{"compound": "HfGe2TiO8", "space_group": "C2/m", "method": "DFT (PBEsol)", "mass per unit volume [g/cm3]": 6.639, "avg. NN distance r_NN [Å]": 1.926, "unit-cell parameter a [Å]": 9.161, "lattice constant b [Å]": 5.939, "unit-cell parameter c [Å]": 4.594, "β angle of the conventional unit cell [degrees]": 90.86}
{"compound": "Mg3RuC4", "space_group": "Immm", "method": "DFT (PBEsol)", "mass per unit volume [g/cm3]": 4.174, "avg. NN distance r_NN [Å]": 1.809, "unit-cell parameter a [Å]": 3.409, "lattice constant b [Å]": 4.453, "unit-cell parameter c [Å]": 11.64, "average distance from the Mg site to the atoms in its nearest-neighbour shell [Å]": 2.361}
{"compound": "Cs2GeBrI5", "space_group": "I4mm", "method": "DFT (PBEsol)", "mass per unit volume [g/cm3]": 4.913, "avg. NN distance r_NN [Å]": 2.971, "unit-cell parameter a [Å]": 7.883, "unit-cell parameter c [Å]": 11.46, "mean bond length between the Ge site and its 6 nearest neighbours [Å]": 2.722}
{"compound": "Ni6GeSi2", "space_group": "P-62m", "method": "DFT (PBE)", "mass per unit volume [g/cm3]": 7.763, "avg. NN distance r_NN [Å]": 2.361, "unit-cell parameter a [Å]": 6.515, "unit-cell parameter c [Å]": 2.798, "average distance from the Ni site to the atoms in its nearest-neighbour shell [Å]": 2.550}
{"compound": "Ge4SSe3", "space_group": "Pmm2", "method": "rev-vdW-DF2", "mass per unit volume [g/cm3]": 5.208, "avg. NN distance r_NN [Å]": 2.493, "unit-cell parameter a [Å]": 3.985, "lattice constant b [Å]": 4.011, "unit-cell parameter c [Å]": 11.16, "average distance from the Ge site to the atoms in its nearest-neighbour shell [Å]": 2.744}
{"compound": "NbMoPt6", "space_group": "P-6m2", "method": "r2SCAN meta-GGA", "mass per unit volume [g/cm3]": 18.23, "avg. NN distance r_NN [Å]": 2.731, "unit-cell parameter a [Å]": 5.546, "unit-cell parameter c [Å]": 4.649, "mean bond length between the Pt site and its 12 nearest neighbours [Å]": 2.801}
{"compound": "TlH2F", "space_group": "P4/mmm", "method": "DFT (PBE)", "mass per unit volume [g/cm3]": 5.501, "avg. NN distance r_NN [Å]": 2.017, "unit-cell parameter a [Å]": 3.839, "unit-cell parameter c [Å]": 4.617, "mean bond length between the Tl site and its 4 nearest neighbours [Å]": 1.919}
{"compound": "Al3SbAs2", "space_group": "P3m1", "method": "DFT (PBE)", "mass per unit volume [g/cm3]": 3.796, "avg. NN distance r_NN [Å]": 2.515, "unit-cell parameter a [Å]": 4.171, "unit-cell parameter c [Å]": 20.47, "mean bond length between the Sb site and its 4 nearest neighbours [Å]": 2.635}
{"compound": "Ba2GeO4 (barium orthogermanate)", "space_group": "Pnma", "measured": "Ba2GeO4 (orthorhombic, Pnma): density = 5.71 g/cm³", "method": "DFT (PBEsol)", "mass per unit volume [g/cm3]": 5.884, "avg. NN distance r_NN [Å]": 1.999, "unit-cell parameter a [Å]": 7.537, "lattice constant b [Å]": 5.882, "unit-cell parameter c [Å]": 10.47, "mean bond length between the Ge site and its 4 nearest neighbours [Å]": 1.768}
{"compound": "ZrTi2", "space_group": "I4/mmm", "method": "DFT (PBEsol)", "mass per unit volume [g/cm3]": 5.617, "avg. NN distance r_NN [Å]": 2.797, "unit-cell parameter a [Å]": 3.450, "unit-cell parameter c [Å]": 9.289, "mean bond length between the Ti site and its 13 nearest neighbours [Å]": 3.041}
{"compound": "Ba2AgSb", "space_group": "Fm-3m", "system": "+3% equibiaxial strain in (001)", "method": "DFT (PBEsol)", "mass per unit volume [g/cm3]": 5.810, "avg. NN distance r_NN [Å]": 3.606, "shortest Sb–neighbor distance in the first coordination shell [Å]": 3.606, "d_max from Sb to its first coordination shell [Å]": 3.606, "strain perpendicular to the (001) plane [%]": -1.757}
{"compound": "InS", "space_group": "Fm-3m", "measured": "InS (Pnnm): density = 5.18 g/cm³", "method": "r2SCAN+D3(BJ)", "mass per unit volume [g/cm3]": 5.536, "avg. NN distance r_NN [Å]": 2.803, "unit-cell parameter a [Å]": 5.606, "d_min(In–any atom) [Å]": 2.803}
{"compound": "WTaS3Se", "space_group": "P3m1", "method": "PBE+D3(BJ)", "mass per unit volume [g/cm3]": 8.004, "avg. NN distance r_NN [Å]": 2.458, "unit-cell parameter a [Å]": 3.259, "unit-cell parameter c [Å]": 12.18, "mean bond length between the Ta site and its 6 nearest neighbours [Å]": 2.457}
{"compound": "SnZrN2", "space_group": "Ima2", "method": "DFT (PBEsol)", "mass per unit volume [g/cm3]": 5.845, "avg. NN distance r_NN [Å]": 2.092, "unit-cell parameter a [Å]": 6.004, "lattice constant b [Å]": 8.019, "unit-cell parameter c [Å]": 5.616, "mean bond length between the Zr site and its 4 nearest neighbours [Å]": 2.072}
{"compound": "W4S5Se3", "space_group": "P3m1", "method": "PBE+D3(BJ)", "mass per unit volume [g/cm3]": 8.570, "avg. NN distance r_NN [Å]": 2.451, "unit-cell parameter a [Å]": 3.199, "unit-cell parameter c [Å]": 24.76, "mean bond length between the W site and its 6 nearest neighbours [Å]": 2.456}
{"compound": "InGaO3", "space_group": "R3c", "method": "DFT (PBEsol)", "mass per unit volume [g/cm3]": 6.981, "avg. NN distance r_NN [Å]": 1.979, "unit-cell parameter a [Å]": 5.268, "unit-cell parameter c [Å]": 13.81, "mean bond length between the Ga site and its 6 nearest neighbours [Å]": 2.025}
{"compound": "Zr2Se3Te", "space_group": "P-3m1", "method": "PBE+D3(BJ)", "mass per unit volume [g/cm3]": 5.997, "avg. NN distance r_NN [Å]": 2.736, "unit-cell parameter a [Å]": 3.761, "mean bond length between the Zr site and its 6 nearest neighbours [Å]": 2.737}
{"compound": "AgScTa2O7", "space_group": "P4/mmm", "method": "DFT (PBEsol)", "mass per unit volume [g/cm3]": 6.870, "avg. NN distance r_NN [Å]": 2.067, "unit-cell parameter a [Å]": 3.764, "unit-cell parameter c [Å]": 10.69, "mean bond length between the Sc site and its 12 nearest neighbours [Å]": 2.556}
{"compound": "Al5P2As2Sb", "space_group": "R3m", "method": "DFT (PBEsol)", "mass per unit volume [g/cm3]": 3.372, "avg. NN distance r_NN [Å]": 2.432, "unit-cell parameter a [Å]": 4.021, "unit-cell parameter c [Å]": 49.42, "mean bond length between the Al site and its 4 nearest neighbours [Å]": 2.468}
{"compound": "Zn6Sb3As", "space_group": "R-3m", "method": "r2SCAN meta-GGA", "mass per unit volume [g/cm3]": 5.893, "avg. NN distance r_NN [Å]": 2.587, "unit-cell parameter a [Å]": 8.529, "unit-cell parameter c [Å]": 11.17, "mean bond length between the Sb site and its 6 nearest neighbours [Å]": 2.723}
{"compound": "Ce3Ga", "space_group": "Pm-3m", "method": "DFT-LDA", "mass per unit volume [g/cm3]": 9.089, "avg. NN distance r_NN [Å]": 3.163, "unit-cell parameter a [Å]": 4.474, "mean bond length between the Ga site and its 12 nearest neighbours [Å]": 3.163}
{"compound": "SnZnO2", "space_group": "P-4m2", "method": "DFT (PBE)", "mass per unit volume [g/cm3]": 5.698, "avg. NN distance r_NN [Å]": 2.105, "unit-cell parameter a [Å]": 3.490, "unit-cell parameter c [Å]": 5.171, "mean bond length between the Sn site and its 4 nearest neighbours [Å]": 2.335}
{"compound": "AuCd", "space_group": "P-6m2", "measured": "AuCd (trigonal, P31m): density = 14.02 g/cm³ (298 K, X-ray density, X-ray diffraction)", "method": "DFT (PBEsol)", "mass per unit volume [g/cm3]": 14.02, "avg. NN distance r_NN [Å]": 2.888, "unit-cell parameter a [Å]": 3.036, "unit-cell parameter c [Å]": 4.590, "d_min(Au–any atom) [Å]": 2.888}
{"compound": "TaMo3Te8", "space_group": "P-6m2", "method": "rev-vdW-DF2", "mass per unit volume [g/cm3]": 8.010, "avg. NN distance r_NN [Å]": 2.750, "unit-cell parameter a [Å]": 3.569, "unit-cell parameter c [Å]": 27.99, "mean bond length between the Ta site and its 6 nearest neighbours [Å]": 2.787}
{"compound": "Zn2AsBr", "space_group": "P3m1", "method": "DFT (PBEsol)", "mass per unit volume [g/cm3]": 4.748, "avg. NN distance r_NN [Å]": 2.434, "unit-cell parameter a [Å]": 4.104, "unit-cell parameter c [Å]": 6.847, "average distance from the Zn site to the atoms in its nearest-neighbour shell [Å]": 2.497}
{"compound": "Mg2CdZn2O5", "space_group": "R3m", "system": "R3m order with 20% unlike pairs", "method": "DFT (PBE)", "mass per unit volume [g/cm3]": 4.690, "avg. NN distance r_NN [Å]": 2.009}
{"compound": "Ni4AgCuSn2", "space_group": "P4/mmm", "system": "-3% equibiaxial strain in (100)", "method": "DFT (PBE)", "mass per unit volume [g/cm3]": 9.748, "avg. NN distance r_NN [Å]": 2.539, "shortest Ni–neighbor distance in the first coordination shell [Å]": 2.512, "strain perpendicular to the (100) plane [%]": 2.836}
{"compound": "Ir2GaPb", "space_group": "P-6m2", "method": "DFT (PBE)", "mass per unit volume [g/cm3]": 14.29, "avg. NN distance r_NN [Å]": 2.639, "unit-cell parameter a [Å]": 3.929, "unit-cell parameter c [Å]": 5.748, "mean bond length between the Pb site and its 6 nearest neighbours [Å]": 2.764}
{"compound": "GeZn2PAs", "space_group": "P4mm", "method": "DFT (PBE)", "mass per unit volume [g/cm3]": 4.942, "avg. NN distance r_NN [Å]": 2.534, "unit-cell parameter a [Å]": 4.066, "unit-cell parameter c [Å]": 6.288, "mean bond length between the Ge site and its 9 nearest neighbours [Å]": 2.950}
{"compound": "NaCl-type sodium bromide", "system": "+1.2% equibiaxial strain in (001)", "measured": "unstrained NaBr (cubic, Fm-3m): density = 3.203 g/cm³ (298 K)", "method": "DFT (PBE)", "mass per unit volume [g/cm3]": 3.073, "avg. NN distance r_NN [Å]": 2.994, "shortest Na–neighbor distance in the first coordination shell [Å]": 2.994, "d_max from Na to its first coordination shell [Å]": 3.047, "strain perpendicular to the (001) plane [%]": -0.567}
{"compound": "Ge2Cr2O5", "space_group": "P-3m1", "method": "rev-vdW-DF2", "mass per unit volume [g/cm3]": 5.235, "avg. NN distance r_NN [Å]": 2.056, "unit-cell parameter a [Å]": 2.924, "unit-cell parameter c [Å]": 14.11, "mean bond length between the Cr site and its 6 nearest neighbours [Å]": 1.946}
{"compound": "TaMoN2", "space_group": "P-3m1", "method": "DFT (PBEsol)", "mass per unit volume [g/cm3]": 12.42, "avg. NN distance r_NN [Å]": 2.184, "unit-cell parameter a [Å]": 2.865, "unit-cell parameter c [Å]": 5.736, "mean bond length between the Ta site and its 6 nearest neighbours [Å]": 2.199}